Calculations on Y2LaCaSb4 [P2/m] with r2SCAN+rVV10 yield a number of electrons in occupied 5d states per La atom of 2.0, a number of electrons in occupied 4f states per La atom of 0.2, a centroid of the occupied La 4f PDOS (E_F = 0) of -0.85 eV, a number of electrons in occupied 4d states per Y atom of 1.9, a number of electrons in occupied 5s states per Sb atom of 1.6 and a centroid of the occupied Sb 5s PDOS (E_F = 0) of -8.28 eV.

Calculations on sodium tetrafluoroaluminate [Cmcm] with r2SCAN meta-GGA yield a number of electrons in occupied 3p states per Al atom of 0.5, an occupied Al 3p band center relative to the valence band maximum of -3.61 eV, a number of electrons in occupied 2p states per F atom of 5.7 and an occupied F 2p band center relative to the valence band maximum of -1.94 eV.

Calculations on TaRuMgO6 [P4_2nm] with r2SCAN meta-GGA yield a number of electrons in occupied 4d states per Ru atom of 5.5, an occupied Ru 4d band center relative to the valence band maximum of -4.25 eV, a number of electrons in occupied 5d states per Ta atom of 2.3, an occupied Ta 5d band center relative to the valence band maximum of -4.33 eV, a number of electrons in occupied 2p states per O atom of 5.0 and an occupied O 2p band center relative to the valence band maximum of -3.10 eV.

With r2SCAN+U, we obtain for NiMg2SbO6 [P2_1/m] a number of electrons in occupied 3d states per Ni atom of 8.0, an occupied Ni 3d band center relative to the valence band maximum of -3.23 eV, a number of electrons in occupied 5s states per Sb atom of 0.6, an occupied Sb 5s band center relative to the valence band maximum of -8.37 eV, a number of electrons in occupied 5p states per Sb atom of 1.1 and an occupied Sb 5p band center relative to the valence band maximum of -5.09 eV.

With r2SCAN meta-GGA, we obtain for FeZr2Ge [P2_1/m] a number of electrons in occupied 4d states per Zr atom of 3.1, a centroid of the occupied Zr 4d PDOS (E_F = 0) of -1.87 eV, a number of electrons in occupied 3d states per Fe atom of 6.7, a centroid of the occupied Fe 3d PDOS (E_F = 0) of -2.26 eV, a number of electrons in occupied 4s states per Ge atom of 1.4 and a centroid of the occupied Ge 4s PDOS (E_F = 0) of -9.11 eV.

Calculations on MnAg2SiSe4 [Pmn2_1] with r2SCAN+rVV10 yield a number of electrons in occupied 4d states per Ag atom of 9.9, an occupied Ag 4d band center relative to the valence band maximum of -3.37 eV, a number of electrons in occupied 3d states per Mn atom of 5.3, an occupied Mn 3d band center relative to the valence band maximum of -3.05 eV, a number of electrons in occupied 3p states per Si atom of 2.3 and a number of electrons in occupied 4p states per Se atom of 4.8.

With r2SCAN+rVV10, we obtain for C16H15BrN2S2 [P-1] a number of electrons in occupied 2p states per C atom of 2.8, an occupied C 2p band center relative to the valence band maximum of -5.52 eV, a number of electrons in occupied 1s states per H atom of 0.7, an occupied H 1s band center relative to the valence band maximum of -5.95 eV, a number of electrons in occupied 2p states per N atom of 3.3 and an occupied N 2p band center relative to the valence band maximum of -5.38 eV.

With r2SCAN meta-GGA, we obtain for NiCo2La4 [I-42d] a number of electrons in occupied 3d states per Ni atom of 8.9 and a centroid of the occupied Ni 3d PDOS (E_F = 0) of -1.87 eV.

Calculations on PaMnGe2O8 [I-4m2] with r2SCAN+U yield a number of electrons in occupied 3d states per Mn atom of 4.9, a centroid of the occupied Mn 3d PDOS (E_F = 0) of -3.17 eV, a number of electrons in occupied 6d states per Pa atom of 1.6, a centroid of the occupied Pa 6d PDOS (E_F = 0) of -3.39 eV, a number of electrons in occupied 5f states per Pa atom of 1.4 and a centroid of the occupied Pa 5f PDOS (E_F = 0) of -2.11 eV.

Calculations on LiAgMgCl4 [Imma] with r2SCAN meta-GGA yield a number of electrons in occupied 4d states per Ag atom of 9.9, an occupied Ag 4d band center relative to the valence band maximum of -1.37 eV, a number of electrons in occupied 3p states per Cl atom of 5.7 and an occupied Cl 3p band center relative to the valence band maximum of -2.52 eV.

With r2SCAN meta-GGA, we obtain for PdMn4Ti5 [P4/mmm] a number of electrons in occupied 3d states per Ti atom of 2.9, a centroid of the occupied Ti 3d PDOS (E_F = 0) of -1.88 eV, a number of electrons in occupied 3d states per Mn atom of 6.0, a centroid of the occupied Mn 3d PDOS (E_F = 0) of -1.73 eV, a number of electrons in occupied 4d states per Pd atom of 9.2 and a centroid of the occupied Pd 4d PDOS (E_F = 0) of -4.18 eV.

Calculations on Ge2Sb2Te5 [Cm] with r2SCAN+rVV10 yield a number of electrons in occupied 5s states per Te atom of 1.8, a centroid of the occupied Te 5s PDOS (E_F = 0) of -11.19 eV, a number of electrons in occupied 5p states per Te atom of 4.2 and a centroid of the occupied Te 5p PDOS (E_F = 0) of -2.71 eV.

Calculations on Cu3SrSe3 [R-3] with r2SCAN meta-GGA yield a number of electrons in occupied 3d states per Cu atom of 9.7, a centroid of the occupied Cu 3d PDOS (E_F = 0) of -2.11 eV, a number of electrons in occupied 4p states per Se atom of 5.0 and a centroid of the occupied Se 4p PDOS (E_F = 0) of -3.31 eV.

Calculations on InZrHf2B [P4/mmm] with r2SCAN meta-GGA yield a number of electrons in occupied 5d states per Hf atom of 2.9, a centroid of the occupied Hf 5d PDOS (E_F = 0) of -2.27 eV, a number of electrons in occupied 4d states per Zr atom of 3.0, a centroid of the occupied Zr 4d PDOS (E_F = 0) of -2.18 eV, a number of electrons in occupied 5s states per In atom of 1.1 and a centroid of the occupied In 5s PDOS (E_F = 0) of -6.22 eV.

Calculations on C7H8BrNO2S [P2_1/c] with r2SCAN+rVV10 yield a number of electrons in occupied 2p states per N atom of 3.9, an occupied N 2p band center relative to the valence band maximum of -5.41 eV, a number of electrons in occupied 3p states per S atom of 1.4, an occupied S 3p band center relative to the valence band maximum of -7.34 eV, a number of electrons in occupied 4p states per Br atom of 5.0 and an occupied Br 4p band center relative to the valence band maximum of -2.31 eV.

With r2SCAN meta-GGA, we obtain for Pd4Pt2Ga [P1] a number of electrons in occupied 4p states per Ga atom of 2.0 and a centroid of the occupied Ga 4p PDOS (E_F = 0) of -4.11 eV.